| compound | case | functional | remark | result |
|---|---|---|---|---|
| Σ75 (7-51)[11-2] symmetric tilt grain boundary in CsCl-type RuAl | - | LDA + Landauer transport | the same calculation in r2SCAN missed its lab check on pure metals' clean boundaries; its magnetic state is unsure | areal resistance 0.991 fΩ m²; mean electron reflectivity 57.5 %; conductance per area from the Landauer formula 0.5796 ×10¹⁵ S/m² |
| Σ15 (5-12)[11-2] symmetric tilt grain boundary in fcc Au | - | PBEsol + Landauer transport | the same calculation in r2SCAN missed its lab check | areal resistance 0.229 fΩ m²; mean electron reflectivity 16.8 %; conductance per area from the Landauer formula 0.7360 ×10¹⁵ S/m² |
| Σ5 (001) twist grain boundary in bcc Nb | - | r²SCAN + Landauer transport | this method missed its lab check | areal resistance 0.690 fΩ m²; mean electron reflectivity 57.1 %; conductance per area from the Landauer formula 0.8278 ×10¹⁵ S/m² |
| the Si-terminated fluorite NiSi2(111) / 8 O atoms per nm² / Si-terminated fluorite NiSi2(111) junction | listed from the bottom up, close-packed rows parallel, the two leads twinned | r²SCAN + Landauer transport | this method missed its lab check on sharp joins of pure metals; an idealized interface | areal resistance 17.7 fΩ m²; mean electron reflectivity 91.0 %; conductance per area from the Landauer formula 0.05154 ×10¹⁵ S/m² |
| Cu (fcc)/PdAl (B20) interface in the (111)/(001) orientation | written bottom/top, 17:4 surface unit cells matched, mismatch strain up to 1.7%, each crystal twisted by 5° from the previous one (close-packed rows) | LAK + Landauer transport | the same calculation in r2SCAN missed its lab check on sharp joins of pure metals; an idealized interface | areal resistance 2.40 fΩ m²; average probability that an electron coming from the lower Cu is reflected 78.0 %; ⟨R⟩ from the top PdAl side 39.8 %; conductance per area from the Landauer formula 0.2452 ×10¹⁵ S/m² |
| Σ15 (5-12)[11-2] symmetric tilt grain boundary in bcc W | - | r²SCAN + Landauer transport | this method missed its lab check | areal resistance 1.36 fΩ m²; mean electron reflectivity 53.8 %; conductance per area from the Landauer formula 0.3970 ×10¹⁵ S/m² |
| Si-terminated fluorite NiSi2(111) / 7 atomic planes of Ti-terminated rock-salt TiN(111) / Si-terminated fluorite NiSi2(111) junction | bottom-up layer order, 7:12:7 surface meshes in the common cell, largest strain 1.9%, in-plane misorientation of close-packed rows 11° between layers 1 and 2 and 11° between layers 2 and 3, twinned electrodes | LAK + Landauer transport | the same calculation in r2SCAN missed its lab check on sharp joins of pure metals; an idealized interface | areal resistance 7.66 fΩ m²; mean electron reflectivity 80.2 %; conductance per area from the Landauer formula 0.1047 ×10¹⁵ S/m² |
| Σ33 (441)[1-10] symmetric tilt grain boundary in bcc Mo | - | LAK + Landauer transport | the same calculation in r2SCAN missed its lab check | areal resistance 0.877 fΩ m²; mean electron reflectivity 49.8 %; conductance per area from the Landauer formula 0.5673 ×10¹⁵ S/m² |
| fcc Al(111)/N (8 atoms/nm²)/fcc Al(111) interface | lower layer first, close-packed directions parallel, aligned electrodes | r²SCAN + Landauer transport | this method missed its lab check on sharp joins of pure metals; an idealized interface | areal resistance 0.885 fΩ m²; mean electron reflectivity 55.3 %; conductance per area from the Landauer formula 0.6255 ×10¹⁵ S/m² |
| Σ41 (443)[1-10] symmetric tilt grain boundary in CsCl-type RhAl | - | LAK + Landauer transport | the same calculation in r2SCAN missed its lab check on pure metals' clean boundaries; a lower structure may exist; may not be converged | areal resistance 4.17 fΩ m²; mean electron reflectivity 62.9 %; conductance per area from the Landauer formula 0.1509 ×10¹⁵ S/m² |
| Ru/a-TaN/Ru junction with an approximately 20 Å film of melt-quenched TaN between hcp Ru(0001) slabs | lowest-energy of 3 small samples, layers listed bottom to top, close-packed rows parallel | r²SCAN + Landauer transport | this method missed its lab check on sharp joins of pure metals; a learned potential made the glass | areal resistance 6.82 fΩ m²; mean electron reflectivity 92.0 %; conductance per area from the Landauer formula 0.1350 ×10¹⁵ S/m² |
| asymmetrical tilt grain boundary Σ3 (44-5)/(-2-27), rotation axis [1-10], in fcc Rh | - | r²SCAN + Landauer transport | this method missed its lab check | areal resistance 0.414 fΩ m²; mean reflection coefficient for electrons arriving from the (44-5) grain 47.0 %; mean reflection coefficient for electrons arriving from the (-2-27) grain 50.4 %; conductance per area from the Landauer formula 1.176 ×10¹⁵ S/m² |